Calculations on Sc3AlIn2N6 [C2/m] with CHGNet 0.3.0+D3(BJ) (machine-learned potential) yield a volume of 11 Å³/atom.

Calculations on tetragonal PbAg2O2 [I41/amd] with PBEsol (remark: doubtful) yield a mean electronic relative permittivity of 9.699 and a long-wavelength refractive index (mean over directions) of 3.114.